formula	symmetry	case	functional	remark	result
zinc-blende gallium(III) arsenide	-	Cl-on-As substitution (Cl_As), defect charge +2, carrier-phonon scattering not included	HSE06 (partly with r2SCAN force constants) + T-matrix and Boltzmann transport	the same calculation in r2SCAN missed its lab check on dopants that give free carriers; the defect's scattering is probably a little low; rough, as a distortion around the defect is nearly unstable	κ_lat(300 K) at a defect concentration of 1×10¹⁷ cm⁻³ 45.9 W/(m K); lattice thermal conductivity at 300 K for a defect concentration of 1 × 10¹⁸ cm⁻³ 44.1 W/(m K); κ_lat(300 K) at a defect concentration of 1×10¹⁹ cm⁻³ 36.2 W/(m K); k_ph (300 K, defect conc. 1e20 cm⁻³) 19.4 W/(m K); lattice thermal conductivity (LTC) with 1 × 10^21 defects/cm^3 at T = 300 K 6.64 W/(m K)
amorphous InGaO_x (In/Ga = 1/1)	-	Ga atom (bonded to 4 O; 2.94 Å from the defect) at interstitial H (charge -1; as H on metal; nearest metals In at 1.8 Å, Ga at 2.7 Å, In at 2.8 Å, Ga at 2.9 Å and Ga at 3.1 Å)	HSE06 on r2SCAN geometries	such values missed their lab check; a learned potential made the glass; usually not the lowest form at this charge	⁷¹Ga quadrupolar coupling constant C_Q 26.1 MHz
a single Cu adatom on Cu(111) under 1.5% of biaxial compression	-	-	transition-state theory on PBEsol with r2SCAN+rVV10's prefactor	not checked against measurements; only a scale, as the barrier is under 3 kT	single-path hopping rate in the most favourable direction at 25 °C 2.5e+11 s⁻¹; single-path hopping rate in the most favourable direction at 100 °C 3.7e+11 s⁻¹; single-path hopping rate in the most favourable direction at 250 °C 6e+11 s⁻¹; single-path hopping rate in the most favourable direction at 400 °C 7.8e+11 s⁻¹
the gas-phase reaction Bi(OMe)3 + H2O → Bi(OH)(OMe)2 + MeOH	-	-	PBE0-D3(BJ)	not checked against measurements; the barrier from the reactants' complex may be much higher	H_TS − ΣH(separated reactants) at 298 K, one step 10.9 kJ mol⁻¹; entropy of the transition state relative to the separated reactants at 298 K and 1 bar, single step -145 J/(mol K)
non-polar orthorhombic (Pbcn) HfO2 with Al on 12.5% of the cation sites and compensating vacancies on 3.12% of the O sites, with the dopants filling adjacent cation planes in turn, normal to the polar phase's b axis	-	no external stress, supercell composition Hf28Al4O62	r²SCAN	not checked against measurements	calculated bandgap (counting any defect levels) 4.67 eV
polar orthorhombic (Pca21) ZrO2 with Ca on 6.25% of the cation sites and compensating vacancies on 3.12% of the O sites	-	stress-free, one quasi-random Zr30Ca2O62 cell, uniform polarization reversal with the polar and spacer layers swapping roles	r2SCAN+rVV10	the polar phase is strongly distorted; includes an atom's hop to another site	mean anion displacement relative to the cations 0.417 Å; effective charge per anion over the polarization reversal path -2.04 e
gas-phase reaction V(vinyl)4 → V(vinyl)3 + vinyl	-	-	a collision-limit estimate on ωB97M-V//PBE0-D3(BJ)	not checked against measurements	log10 of an upper bound on the high-pressure rate constant in s⁻¹ at 200 °C -3.3; log10 of an upper bound on the high-pressure rate constant in s⁻¹ at 300 °C 0.6; log10 of an upper bound on the high-pressure rate constant in s⁻¹ at 400 °C 3.3
GaN	P63mc	Sn on N's site at the extrinsic stacking fault on (0001), charge -1	HSE06 on r2SCAN geometries	not checked against measurements	dopant segregation energy at the site closest to the fault plane, taken from the side of the polar fault with the lower dopant energy, negative values meaning segregation is favored -0.070 eV
ZB indium(III) phosphide	-	Bi-on-In substitution (Bi_In)	r2SCAN+rVV10 with HSE06 band edges	spin-orbit coupling matters here, and is left out	transition level ε(+/0) measured from the VBM 0.76 eV; transition level ε(+/0) measured down from the CBM 0.65 eV
ZrO2 in the polar orthorhombic Pca2_1 structure with Y replacing 6.25% and Ga replacing 6.25% of the cations, charge-balanced by vacancies on 3.12% of the O sites	-	zero stress, single Zr28Y2Ga2O62 SQS, single domain, axis 1 ∥ long axis, axis 3 ∥ P (fluorite reference)	r2SCAN+rVV10	not checked against measurements	C11 307 GPa; C22 385 GPa; C33 377 GPa; C23 130 GPa; C13 116 GPa; C12 138 GPa
Ir atom adsorbed on free-standing graphene containing a divacancy with 4 O-for-C substitutions around its edge	-	-	r2SCAN+rVV10	this method missed its lab check	transition-state energy relative to the isolated atom, for passage through the sheet -0.89 eV; ΔE_TS for passing through the sheet (ref. bulk Ir) 6.70 eV; transition-state energy of through-layer migration, adatom on the pristine layer as reference 0.30 eV
zincite (zinc(II) oxide)	-	N interstitial (N_i), charge +2, spin 1/2, about Cs symmetry, nucleus: O with 4 Zn at 1.93 to 1.97 Å, 2.71 Å from the atom with the most spin, mean of 2 alike	r2SCAN on HSE06 geometries	this charge is never the stable one; in a test radical the isotropic part was over 25% off the all-electron value	isotropic hyperfine parameter a for ¹⁷O -2.60 MHz; oxygen-17 anisotropic hyperfine constant b, defined by A∥ = a + 2b -1.59 MHz
quartz (silicon dioxide)	P3_221	Re-on-Si substitution (Re_Si), net spin moment: 4 μB for charge -1, 3 μB for charge -2, metastable defect configuration for charge -2	HISS	the spin is unsure; a lower electronic state was found; one vibration describes it poorly; such barriers missed their lab check, and real ones can be far lower	classical activation energy for electron capture at charge -1, from the CC diagram 0.08 eV
clean W(110) surface	-	(cyclopentadienyl)tris(dimethylamido)hafnium adsorbed on a full inhibitor layer of acetylacetone (enol) (bound by Hacac → C5H7O2* + ½ H2; 2.7 per nm²), slab cell with a surface area of 1.48 nm²	transition-state theory on rev-vdW-DF2//r2SCAN+rVV10	not checked against measurements; with estimated vibrations	log10 of the rate constant for non-dissociative desorption in s⁻¹ at 150 °C 12.3
gaseous BiI2⁺	-	cation of: bismuth diiodide	ωB97M-V//ωB97X-D3(BJ)	-	ground-state 2S + 1 value 1
transition state in the aqueous cleavage of the Si-O bond of Si(CH3)3-OSiH3 (a cluster model of a low-k organosilicate) by water (helped by acetic acid)	-	3 further explicit waters, etchant at 1 mol/L, direct path with no adduct; at this point: Si-O forms, Si-O breaks and H transfer	ωB97M-V/SMD//B3LYP-D4	-	Si-O WBO (bond to leaving group) 0.30; intrinsic atomic orbital (IAO) charge on the Si center 1.50 e; net atomic charge of the leaving O from IAO population analysis -0.88 e; Si-O WBO (bond being formed) 0.38